{"compound": "Σ27(115) Cu GB with C_i in cavity 1", "method": "PET-MAD (a learned potential)", "ΔE_seg per defect [eV]": -0.201, "grain boundary energy [J m⁻²]": 0.584, "GB excess volume [angstrom]": 0.439}
{"compound": "Σ9(221) grain boundary in Ir with P at interstitial site 1 and S at interstitial site 2", "method": "PET-MAD (a learned potential)", "ΔE_seg per defect [eV]": -1.65, "GB excess volume [angstrom]": 1.80}
{"compound": "Σ13(510) grain boundary in Cu (second structure) with S at interstitial site 3", "method": "PET-MAD (a learned potential)", "ΔE_seg per defect [eV]": -0.616, "grain boundary energy [J m⁻²]": 0.735, "GB excess volume [angstrom]": 0.796}
{"compound": "Σ = 19 (331) copper grain boundary with a substitutional silicon solute on the compact site", "method": "r2SCAN (relaxing)", "ΔE_seg per defect [eV]": 0.175, "grain boundary energy [J m⁻²]": 1.12, "GB excess volume [angstrom]": 1.15, "RA product [fΩ m²]": 0.489}
{"compound": "Σ9(221) grain boundary in Mo, second form, with its tight atom taken out", "method": "PET-MAD (a learned potential)", "ΔE_seg per defect [eV]": -2.79, "grain boundary energy [J m⁻²]": 2.01, "GB excess volume [angstrom]": 0.201}
{"compound": "a Σ3 twist (110) grain boundary in Mo with S in hole 3", "method": "PET-MAD (a learned potential)", "ΔE_seg per defect [eV]": -0.229, "GB excess volume [angstrom]": 0.542}
{"compound": "a Σ5 twist (100) grain boundary in Mo with B in hole 1", "method": "PET-MAD (a learned potential)", "ΔE_seg per defect [eV]": -2.32, "grain boundary energy [J m⁻²]": 1.36, "GB excess volume [angstrom]": 0.262}
{"compound": "a (10-13) grain boundary in Ru with S in hole 1 and S for its roomy atom", "method": "PET-MAD (a learned potential)", "ΔE_seg per defect [eV]": -0.749, "grain boundary energy [J m⁻²]": -0.454, "GB excess volume [angstrom]": 1.25}
{"compound": "Σ7(123) GB of Co co-doped with S (interstitial position 1) and P (interstitial position 2)", "method": "r2SCAN (relaxing)", "ΔE_seg per defect [eV]": -1.50, "grain boundary energy [J m⁻²]": -0.687, "GB excess volume [angstrom]": 0.958}
{"compound": "a Σ3(112) grain boundary in Cu with its roomy atom taken out", "method": "PET-MAD (a learned potential)", "ΔE_seg per defect [eV]": -1.01, "GB excess volume [angstrom]": 0.211}
{"compound": "Σ13(320) rhodium grain boundary with Si substituted at the spacious site, P substituted at the compressed site and one S atom in interstitial void 1", "method": "PET-MAD (a learned potential)", "ΔE_seg per defect [eV]": -1.27, "grain boundary energy [J m⁻²]": -0.913, "GB excess volume [angstrom]": 1.72}
{"compound": "a Σ5(310) grain boundary in Mo with P in hole 1 and O for its roomy atom", "method": "PET-MAD (a learned potential)", "ΔE_seg per defect [eV]": -1.75, "grain boundary energy [J m⁻²]": -1.93, "GB excess volume [angstrom]": 1.23}
{"compound": "a (10-13) grain boundary in Ru, second form, with its roomy atom taken out and its tight atom taken out, in a 3-fold cell", "method": "PET-MAD (a learned potential)", "ΔE_seg per defect [eV]": -0.282, "grain boundary energy [J m⁻²]": 1.86, "GB excess volume [angstrom]": 0.378}
{"compound": "a (10-11) grain boundary in Ru with O for its tight atom, in a 2-fold cell", "method": "PET-MAD (a learned potential)", "ΔE_seg per defect [eV]": -0.2, "grain boundary energy [J m⁻²]": 0.277, "GB excess volume [angstrom]": 0.429}
{"compound": "Σ7(123) tungsten grain boundary containing an interstitial sulfur impurity at site 1", "method": "PET-MAD (a learned potential, grain ang: 18, relaxed ang: 13)", "ΔE_seg per defect [eV]": -3.48, "GB excess volume [angstrom]": 0.723}
{"compound": "Σ7(123) grain boundary in Co (structure 2) with P at interstitial site 1 and B at interstitial sites 2 and 3", "method": "PET-OMATPES (a learned potential)", "ΔE_seg per defect [eV]": -1.64, "grain boundary energy [J m⁻²]": -1.87, "GB excess volume [angstrom]": 0.811}